{"formula": "LaYGa2O6", "sg": "Pmc21, no. 26", "xc": "r²SCAN", "remark": "signs depend on the cell's orientation", "d15 coefficient [pC/N]": -1.0, "d24 coefficient [pC/N]": -0.5, "d31 coefficient [pC/N]": -0.6, "d32 coefficient [pC/N]": 1.5, "d33 coefficient [pC/N]": -1.3}
{"formula": "WMo3S8", "sg": "P-6m2", "xc": "r2SCAN+rVV10 and r2SCAN", "remark": "signs depend on the cell's orientation", "d22 coefficient [pC/N]": 0.2}
{"formula": "CaNbSi2O7", "sg": "C2, no. 5", "xc": "r2SCAN and HSE06", "remark": "signs depend on the cell's orientation", "d14 coefficient [pC/N]": 3.0, "d16 coefficient [pC/N]": 3.4, "d21 coefficient [pC/N]": 0.1, "d22 coefficient [pC/N]": -1.4, "d23 coefficient [pC/N]": -0.3, "d25 coefficient [pC/N]": 2.2}
{"formula": "α-NaCuPO4", "xc": "r2SCAN and HSE06", "remark": "signs depend on the cell's orientation", "d14 coefficient [pC/N]": -3.8, "d25 coefficient [pC/N]": 1.0, "d36 coefficient [pC/N]": -1.7}
{"formula": "ordered Mg0.2Zn0.8O", "sg": "P3m1, no. 156", "xc": "r²SCAN", "remark": "signs depend on the cell's orientation", "d15 coefficient [pC/N]": 11.8, "d22 coefficient [pC/N]": -0.1, "d31 coefficient [pC/N]": 6.1, "d33 coefficient [pC/N]": -13.2}
{"formula": "Cs2Al2Si3O10", "sg": "Fdd2", "xc": "r²SCAN", "remark": "signs depend on the cell's orientation", "d15 coefficient [pC/N]": 7.4, "d24 coefficient [pC/N]": -9.2, "d31 coefficient [pC/N]": -0.1, "d32 coefficient [pC/N]": 0.5, "d33 coefficient [pC/N]": 3.5}
{"formula": "MgAgSb", "sg": "I-4c2", "xc": "r²SCAN", "remark": "signs depend on the cell's orientation", "d15 coefficient [pC/N]": 6.0, "d31 coefficient [pC/N]": 3.4}
{"formula": "CaY2MoO6", "sg": "P1, no. 1", "xc": "r2SCAN+U and HSE06", "remark": "signs depend on the cell's orientation", "d31 coefficient [pC/N]": -0.8, "d32 coefficient [pC/N]": 2.0, "d33 coefficient [pC/N]": -6.0, "d34 coefficient [pC/N]": 0.5, "d35 coefficient [pC/N]": 2.4, "d36 coefficient [pC/N]": -0.2}
{"formula": "AgZnPS4", "sg": "Pna21, no. 33", "xc": "r²SCAN", "remark": "signs depend on the cell's orientation", "d15 coefficient [pC/N]": -5.5, "d24 coefficient [pC/N]": -6.7, "d31 coefficient [pC/N]": -1.9, "d32 coefficient [pC/N]": -2.3, "d33 coefficient [pC/N]": 3.2}
{"formula": "Sn(PF6)F", "sg": "P1, no. 1", "xc": "r2SCAN+rVV10 and r2SCAN", "remark": "signs depend on the cell's orientation", "d21 coefficient [pC/N]": -1.9, "d22 coefficient [pC/N]": 0.7, "d23 coefficient [pC/N]": -0.3, "d24 coefficient [pC/N]": 3.2, "d25 coefficient [pC/N]": -8.4, "d26 coefficient [pC/N]": 7.1}
{"formula": "weberite-type Ho3TaO7", "xc": "r²SCAN", "remark": "signs depend on the cell's orientation", "d14 coefficient [pC/N]": -1.2, "d25 coefficient [pC/N]": 0.4, "d36 coefficient [pC/N]": -3.5}
{"formula": "FeSi-type OsSi", "sg": "P213", "xc": "r²SCAN", "remark": "signs depend on the cell's orientation", "d14 coefficient [pC/N]": -7.9}
{"formula": "MnIn2GaO6", "sg": "P1, no. 1", "xc": "r2SCAN+U and HSE06", "remark": "signs depend on the cell's orientation", "d21 coefficient [pC/N]": 0.1, "d22 coefficient [pC/N]": -0.4, "d23 coefficient [pC/N]": -0.5, "d24 coefficient [pC/N]": -3.6, "d25 coefficient [pC/N]": 0.0, "d26 coefficient [pC/N]": 2.2}
{"formula": "SrB2Se4", "sg": "Cc, no. 9", "xc": "r²SCAN", "remark": "signs depend on the cell's orientation", "d31 coefficient [pC/N]": 6.6, "d32 coefficient [pC/N]": -10.2, "d33 coefficient [pC/N]": 10.3, "d35 coefficient [pC/N]": 4.8}
{"formula": "In2Te3", "sg": "I41md", "xc": "r2SCAN+rVV10 and r2SCAN", "remark": "signs depend on the cell's orientation", "d15 coefficient [pC/N]": -10.0, "d31 coefficient [pC/N]": -2.8, "d33 coefficient [pC/N]": 4.5}
{"formula": "fresnoite-type Rb2V3O8", "xc": "r2SCAN+U and HSE06", "remark": "signs depend on the cell's orientation", "d15 coefficient [pC/N]": 25.5, "d31 coefficient [pC/N]": -0.6, "d33 coefficient [pC/N]": 9.3}